Calculated properties

## Sr2CuFeO3S(100) [P4/nmm], t_film = 5.8 Å
hybrid DFT (HSE06) results
IP: 3.53 eV

## NbSnTe3Se [Pm]
rVV10 results
bulk modulus K: 28 GPa